crystal  space group  case  theory  result
cubic ordered Mg₀.₅Zn₀.₅Pt₃  Fm-3m, no. 225  -0.8% biaxial strain in the (111) plane  r²SCAN+SOC  atomic volume 14.8 Å³ per atom
rhombohedral Al₅Mo  R32, no. 155  -  MACE-MPA-0 (machine-learned potential)  bulk modulus 142 GPa